Simulation summary

| Crystal | Theory | Remark | Barrier height ΦBn [eV] | Barrier height ΦBp [eV] |
|---|---|---|---|---|
| titanium monosulfide/zinc oxide (0001̄) | r2SCAN with HSE06 band edges | this method failed its lab check | -0.44 | 2.94 |